First-principles data

When the fcc Cu Σ13 (320)[001] symmetric tilt grain boundary containing Ti (one Cu atom replaced by solute per 0.69 nm² of GB, 1.3 Å from the boundary plane) is calculated with DFT-r2SCAN (remark: this method missed its lab check), the segregation energy from a substitutional site in bulk Cu (negative if bound) is -0.10 eV.